DFT results

Q: What does DFT (r2SCAN) give for Ga2WNb2 (space group #127)?
A: The ε″ (interband, 3 eV) is 18 and the ε″ (interband, 5 eV) is 10.

Q: What does DFT (r2SCAN) give for Sc2LaP3 (space group #164)?
A: The ε″ (interband, 0.5 eV) is 1.1, the ε″ (interband, 0.75 eV) is 4.4, the ε″ (interband, 1 eV) is 11, the ε″ (interband, 1.25 eV) is 14, the ε″ (interband, 1.5 eV) is 13 and the ε″ (interband, 2 eV) is 11.

Task: estimate the DFT (r2SCAN) result for GaIn2Ir2 (space group #72).
Answer: ε″ (interband, 3 eV) 9.9 and ε″ (interband, 5 eV) 12

Q: What does DFT (r2SCAN) give for Ga5Sc (space group #65)?
A: The ε″ (interband, 3 eV) is 17 and the ε″ (interband, 5 eV) is 6.2.

Task: estimate the DFT (r2SCAN) result for Ga2CuNb (space group #123).
Answer: ε″ (interband, 0.5 eV) 17, ε″ (interband, 0.75 eV) 13, ε″ (interband, 1 eV) 11, ε″ (interband, 1.25 eV) 13, ε″ (interband, 1.5 eV) 13 and ε″ (interband, 2 eV) 15

Task: estimate the DFT (r2SCAN) result for Pd8La2B (space group #38).
Answer: ε″ (interband, 0.5 eV) 41, ε″ (interband, 0.75 eV) 38, ε″ (interband, 1 eV) 34, ε″ (interband, 1.25 eV) 28, ε″ (interband, 1.5 eV) 26 and ε″ (interband, 2 eV) 22

Task: estimate the DFT (r2SCAN) result for TiMoFe4 (space group F-43m).
Answer: ε″ (interband, 0.5 eV) 36, ε″ (interband, 0.75 eV) 63, ε″ (interband, 1 eV) 73, ε″ (interband, 1.25 eV) 44, ε″ (interband, 1.5 eV) 35 and ε″ (interband, 2 eV) 31

Q: What does DFT (r2SCAN) give for Mg5Pd6Au (space group Immm)?
A: The ε″ (interband, 0.5 eV) is 81, the ε″ (interband, 0.75 eV) is 39, the ε″ (interband, 1 eV) is 25, the ε″ (interband, 1.25 eV) is 17, the ε″ (interband, 1.5 eV) is 15 and the ε″ (interband, 2 eV) is 12.